First-principles data

amorphous Si3N4 bearing 4.3 NH2 groups and 4.3 NH groups per square nanometer, C atom (bonded to H and 2 C; one of 3 alike) of intact adsorbed pyridine, θ = 0.86 nm⁻²; r²SCAN ΔSCF on r²SCAN+rVV10 geometries (remark: not checked against measurements; one small patch, and a learned potential made the glass; the surface is metastable, as it has a lower form); initial-state part of the C 1s shift (relative to C bonded to H and 2 C in gaseous pyridine, 1.39 and 1.39 Å from its heavy neighbours) 0.42 eV
the gas-phase oxidative addition Ir(acac) + H2O → IrH(acac)(OH), acac: acetylacetonate; PW6B95-D3(BJ)//ωB97X-D3(BJ) (remark: the same calculation in ωB97M-V missed its lab check on activation energies); activation enthalpy at 298 K (from separated reactants, singlet path) -56.9 kJ/mol